LDA run on O-deficient, Sr-doped monoclinic HfO₂ (P21/c), 3.12% of cation sites holding Sr and 1.56% of O sites empty for charge neutrality, clamped to the polar phase's (001) plane at -2% biaxial strain, in its own lowest orientation, one quasi-random Hf31SrO63 cell (remark: not checked against measurements) finished: mean static permittivity (at fixed strain) = 16.8, static permittivity normal to the film (at fixed strain, with its long axis along the film's normal and its twofold axis in the film's plane) = 14.5, mean optical permittivity = 4.98, lowest principal static permittivity (at fixed strain) = 14.2, middle principal static permittivity (at fixed strain) = 17.7, highest principal static permittivity (at fixed strain) = 18.5
r²SCAN-D4//ωB97X-D3(BJ) run on gas-phase dissociative ionization e⁻ + Ta(NtBu)(OH) → Ta(OH)⁺ + NtBu + 2 e⁻ (remark: not checked against measurements; a ground state's spin is unsure) finished: thermochemical threshold energy at 0 K = 12.77 eV
rev-vdW-DF2 run on the reaction CHCHCHCHCHCHCHCH* → CHCHCHCHCHCHCCH* + H* on Cu(111) (remark: not checked against measurements) finished: reaction energy (each species adsorbed separately) = 0.56 eV
HISS run on β-Si3N4 (P63/m), Fe on Si's site, net spin 4 μB at charge 0 and 5 μB at charge -1 (remark: the spin is unsure; may be a broken-symmetry spin state) finished: mass-weighted displacement ΔQ between the charge states (0/-1) = 1.09 amu^½ Å, largest displacement of an atom between the charge states (0/-1) = 0.10 Å
PBE0-D3(BJ)//ωB97X-D3(BJ) run on the gas-phase ligand exchange Ni(CH2CHCH2)2 + SiH2Cl2 → Ni(CH2CHCH2)Cl + SiH2ClCH2CHCH2 (remark: not checked against measurements) finished: reaction enthalpy at 298 K = 63.1 kJ/mol
r²SCAN+rVV10 run on Al/Nb co-substituted Pca2₁ Hf₀.₅Zr₀.₅O₂ (Al on 12.5% of cation sites, Nb on 12.5% of cation sites), stress-free, one quasi-random Hf12Zr12Al4Nb4O64 cell, single domain, axis 1 the long one and 3 along the polarization as counted from fluorite (remark: not checked against measurements) finished: piezoelectric constant e31 = -3.47 C/m², piezoelectric constant e32 = -2.13 C/m², piezoelectric constant e15 = -0.61 C/m², piezoelectric constant e24 = 0.57 C/m²
r²SCAN + harmonic transition-state theory run on near-interface oxygen vacancy in a-HfO₂/a-InGa₃Zn₂O₈, 1.7 Å into the amorphous InGa3Zn2O8 from interface 2, total charge +1, reaction: H in the O vacancy → the vacancy + H on a nearby anion (remark: one path at one site in one model; only H's modes are counted; no tunnelling; not checked against measurements) finished: kinetic isotope effect on the forward rate, hydrogen over deuterium (at 125 °C) = 1.7, kinetic isotope effect on the forward rate, hydrogen over deuterium (at 400 °C) = 1.5, kinetic isotope effect on the reverse rate, hydrogen over deuterium (at 125 °C) = 4.7, kinetic isotope effect on the reverse rate, hydrogen over deuterium (at 400 °C) = 2.5
harmonic transition-state theory on RPBE//rev-vdW-DF2 run on the reaction SiH3SiHSiH3* → SiH3SiH* + SiH3* on Co/Si-terminated CoSi(100) finished: log10 of the forward rate constant in s⁻¹ (200 °C) = 2.5, log10 of the forward rate constant in s⁻¹ (300 °C) = 4.3, log10 of the forward rate constant in s⁻¹ (400 °C) = 5.6, log10 of the backward rate constant in s⁻¹ (300 °C, per site at unit coverages) = 8.2
CCSD(T)//ωB97X-D3(BJ) run on gaseous GeHI3, name: triiodogermane (remark: not checked against measurements) finished: adiabatic ionization energy (the cation is rearranged) = 9.19 eV, adiabatic electron affinity = 2.06 eV
binary-encounter-Bethe (BEB) theory on Hartree-Fock orbitals with an ωB97M-V threshold run on gaseous HBr, name: hydrogen bromide (remark: not checked against measurements) finished: electron-impact ionization rate coefficient (Maxwellian electrons, kT = 2 eV) = 1.2e-16 m³/s, electron-impact ionization rate coefficient (Maxwellian electrons, kT = 3 eV) = 1.1e-15 m³/s, electron-impact ionization rate coefficient (Maxwellian electrons, kT = 5 eV) = 7.2e-15 m³/s, electron-impact ionization rate coefficient (Maxwellian electrons, kT = 10 eV) = 3.6e-14 m³/s
LC-ωPBE-D3(BJ)/SMD//B3LYP-D4 run on cleavage of the Si–Ge bond by HF in water for the SiH(SiH₃)₂-GeH₃ cluster model of SiGe, 3 further explicit waters, etchant at 1 mol/L, associative path (remark: this method missed its lab check) finished: Gibbs energy of the reactant complex relative to the separated reactants (25 °C) = 29.6 kJ/mol, Gibbs energy of the first intermediate relative to the separated reactants (adduct, 25 °C) = 86.5 kJ/mol, Gibbs energy of the second intermediate relative to the separated reactants (with the bond broken and a new group on the center, 25 °C) = 126.0 kJ/mol, Gibbs energy of the product complex relative to the separated reactants (25 °C) = -18.3 kJ/mol
TASK run on Ge3≡Ge• dangling bond near the GeO₂/Ge(001) interface, 1.4 Å into the Ge from interface 2 (remark: one site in one model; one charge is only metastable; the same calculation in HSE06 failed its lab check on Si and SiC) finished: transition level above valence band of Ge (+1/0) = -0.68 eV